Calculations on the protolysis of cyclopentadienyl(nitrosyl)nickel by N2H4 in the gas phase, giving Ni(NH2NH)(NO) and cyclopentadiene with ωB97X-D3(BJ) (remark: spin-contaminated) yield a Ni-C distance (reacting bond in the first reactant) of 2.14 Å, a Ni-C Mayer bond order (reacting bond in the first reactant) of 1.74 and a Hirshfeld charge on the Ni in the first reactant of 0.17 e.